First-principles data

We ran PBE0-D3(BJ)//ωB97X-D3(BJ) on the gas-phase ion-pair formation e⁻ + AlH2(NH2) → AlH(NH2)⁺ + H⁻ + e⁻ (remark: not checked against measurements) and found that its thermochemical threshold energy at 0 K is 9.81 eV.